Simulation summary

DFT-r2SCAN run on K2Pd3NpS6 [Fmmm] finished: mean Bader basin volume (K) = 22.0 Å³, mean Bader basin volume (Pd) = 19.5 Å³, mean Bader basin volume (Np) = 18.6 Å³, mean Bader basin volume (S) = 27.8 Å³
r2SCAN+rVV10 run on NaBi2PaS6 [R3] finished: mean Bader basin volume (Na) = 9.2 Å³, mean Bader basin volume (Bi) = 22.7 Å³, mean Bader basin volume (Pa) = 18.9 Å³, mean Bader basin volume (S) = 31.5 Å³
r2SCAN+U+rVV10 run on alpha-molybdenum dichloride finished: mean Bader basin volume (Mo) = 13.1 Å³, mean Bader basin volume (Cl) = 28.4 Å³
DFT-r2SCAN run on SmCuIn [P-62m] finished: mean Bader basin volume (Sm) = 20.0 Å³, mean Bader basin volume (Cu) = 20.2 Å³, mean Bader basin volume (In) = 25.0 Å³
r2SCAN+rVV10 run on C8H3ClN4S4 [P21/c] finished: mean Bader basin volume (C) = 9.5 Å³, mean Bader basin volume (H) = 4.7 Å³, mean Bader basin volume (N) = 13.3 Å³, mean Bader basin volume (S) = 24.5 Å³, mean Bader basin volume (Cl) = 28.8 Å³
DFT-r2SCAN run on Ca2NiIr2 [Immm] finished: mean Bader basin volume (Ca) = 13.6 Å³, mean Bader basin volume (Ni) = 18.2 Å³, mean Bader basin volume (Ir) = 26.5 Å³
DFT-r2SCAN run on TiTaNbMo [Imm2] finished: mean Bader basin volume (Ti) = 11.3 Å³, mean Bader basin volume (Ta) = 19.0 Å³, mean Bader basin volume (Nb) = 17.9 Å³, mean Bader basin volume (Mo) = 19.9 Å³
r2SCAN+rVV10 run on K4TlAt5 [I4/mmm] finished: mean Bader basin volume (K) = 23.3 Å³, mean Bader basin volume (Tl) = 35.1 Å³, mean Bader basin volume (At) = 65.9 Å³
DFT-r2SCAN run on InSn5 [P-1] finished: mean Bader basin volume (In) = 25.4 Å³, mean Bader basin volume (Sn) = 27.7 Å³
r2SCAN+U run on KCuCrF6 [Pnma] finished: mean Bader basin volume (K) = 20.6 Å³, mean Bader basin volume (Cu) = 8.9 Å³, mean Bader basin volume (Cr) = 7.4 Å³, mean Bader basin volume (F) = 13.9 Å³
DFT-r2SCAN run on MnNi3 [C2/m] finished: mean Bader basin volume (Mn) = 10.5 Å³, mean Bader basin volume (Ni) = 11.6 Å³
DFT-r2SCAN run on potassium metaaluminate [Pbca] finished: mean Bader basin volume (K) = 18.3 Å³, mean Bader basin volume (Al) = 3.5 Å³, mean Bader basin volume (O) = 17.6 Å³
DFT-r2SCAN run on CaLaMg2Au4 [P4/mmm] finished: mean Bader basin volume (Ca) = 12.6 Å³, mean Bader basin volume (La) = 20.6 Å³, mean Bader basin volume (Mg) = 7.6 Å³, mean Bader basin volume (Au) = 31.7 Å³
DFT-r2SCAN run on Ba2Ca3Rh2 [C2/m] finished: mean Bader basin volume (Ba) = 35.5 Å³, mean Bader basin volume (Ca) = 22.3 Å³, mean Bader basin volume (Rh) = 45.0 Å³
DFT-r2SCAN run on HfNiPt6 [P4/mmm] finished: mean Bader basin volume (Hf) = 11.0 Å³, mean Bader basin volume (Ni) = 10.4 Å³, mean Bader basin volume (Pt) = 16.8 Å³
r2SCAN+rVV10 run on C14H15N3 [P-1] finished: mean Bader basin volume (C) = 9.6 Å³, mean Bader basin volume (H) = 6.3 Å³, mean Bader basin volume (N) = 18.4 Å³
r2SCAN+rVV10 run on Pt3P2S8 [P-3m1] finished: mean Bader basin volume (Pt) = 20.3 Å³, mean Bader basin volume (P) = 11.0 Å³, mean Bader basin volume (S) = 26.5 Å³
r2SCAN+rVV10 run on Cs2SrGeCl6 [Fm-3m] finished: mean Bader basin volume (Cs) = 40.7 Å³, mean Bader basin volume (Sr) = 17.7 Å³, mean Bader basin volume (Ge) = 15.5 Å³, mean Bader basin volume (Cl) = 34.5 Å³
DFT-r2SCAN run on Li4Al3Ge3O12Cl [P-43n] finished: mean Bader basin volume (Li) = 3.5 Å³, mean Bader basin volume (Al) = 3.5 Å³, mean Bader basin volume (Ge) = 7.8 Å³, mean Bader basin volume (O) = 18.4 Å³, mean Bader basin volume (Cl) = 44.9 Å³
DFT-r2SCAN run on Sc6Co2Bi [Immm] finished: mean Bader basin volume (Sc) = 15.3 Å³, mean Bader basin volume (Co) = 26.8 Å³, mean Bader basin volume (Bi) = 41.1 Å³
DFT-r2SCAN run on BaMg5Zn2 [Immm] finished: mean Bader basin volume (Ba) = 30.9 Å³, mean Bader basin volume (Mg) = 14.1 Å³, mean Bader basin volume (Zn) = 49.3 Å³
DFT-r2SCAN run on BaLaNpO6 [P-31c] finished: mean Bader basin volume (Ba) = 26.8 Å³, mean Bader basin volume (La) = 20.4 Å³, mean Bader basin volume (Np) = 13.5 Å³, mean Bader basin volume (O) = 17.5 Å³
DFT-r2SCAN run on PbHg2TeO6 [R-3] finished: mean Bader basin volume (Pb) = 19.6 Å³, mean Bader basin volume (Hg) = 19.6 Å³, mean Bader basin volume (Te) = 8.7 Å³, mean Bader basin volume (O) = 12.9 Å³
DFT-r2SCAN run on MgInGa2 [Pmmn] finished: mean Bader basin volume (Mg) = 6.8 Å³, mean Bader basin volume (In) = 24.9 Å³, mean Bader basin volume (Ga) = 25.0 Å³
DFT-r2SCAN run on Ti2RhSn [P4/mmm] finished: mean Bader basin volume (Ti) = 11.5 Å³, mean Bader basin volume (Rh) = 22.1 Å³, mean Bader basin volume (Sn) = 21.8 Å³
r2SCAN+rVV10 run on Lu(NH3)Br3 [P-1] finished: mean Bader basin volume (Lu) = 13.8 Å³, mean Bader basin volume (N) = 17.5 Å³, mean Bader basin volume (H) = 3.9 Å³, mean Bader basin volume (Br) = 39.3 Å³
DFT-r2SCAN run on LaYAg2As4 [P4mm] finished: mean Bader basin volume (La) = 21.4 Å³, mean Bader basin volume (Y) = 15.5 Å³, mean Bader basin volume (Ag) = 18.1 Å³, mean Bader basin volume (As) = 24.9 Å³
DFT-r2SCAN run on Na4Ru(NO2)6·H2O [C2/c] finished: mean Bader basin volume (Na) = 8.7 Å³, mean Bader basin volume (Ru) = 12.7 Å³, mean Bader basin volume (N) = 7.4 Å³, mean Bader basin volume (H) = 1.8 Å³, mean Bader basin volume (O) = 16.0 Å³
DFT-r2SCAN run on Pd2MnIn [P4/mmm] finished: mean Bader basin volume (Pd) = 18.7 Å³, mean Bader basin volume (Mn) = 12.1 Å³, mean Bader basin volume (In) = 15.7 Å³
DFT-r2SCAN run on Sr2PdH6 [I4/mmm] finished: mean Bader basin volume (Sr) = 17.8 Å³, mean Bader basin volume (Pd) = 19.2 Å³, mean Bader basin volume (H) = 8.3 Å³
DFT-r2SCAN run on Sc2V4Zn3N3 [C2/c] finished: mean Bader basin volume (Sc) = 10.5 Å³, mean Bader basin volume (V) = 10.2 Å³, mean Bader basin volume (Zn) = 18.6 Å³, mean Bader basin volume (N) = 10.7 Å³
r2SCAN+rVV10 run on C11H13N3O3 [P-1] finished: mean Bader basin volume (C) = 9.9 Å³, mean Bader basin volume (H) = 5.4 Å³, mean Bader basin volume (O) = 17.2 Å³, mean Bader basin volume (N) = 12.3 Å³